Computed values

LaY2B6 (R-3m, #166) was studied in PBEsol, where its incompressibility equals 143 GPa.

Within PBEsol, Cd4SeSTe2 (I-4, #82) is found to have an incompressibility of 49 GPa.

Zr2MoSi2 (P4/mbm, #127) was studied in PET-MAD-S 1.6 (machine-learned potential), where its incompressibility equals 157 GPa.

Within PBEsol, Ag2HgGeSOTe2 (P1) is found to have an incompressibility of 52 GPa.